{"compound": "non-crystalline InGaZnO4 formed by cooling at 270 kelvin per picosecond", "system": "In atom (bonded to 5 O at 2.03 to 2.27 Å), defect-free, quenched sample 6", "method": "HSE06 on r2SCAN geometries", "remark": "such values missed their lab check, which had only other elements; a learned potential made the glass", "QCC C_Q for In-115 [MHz]": -254}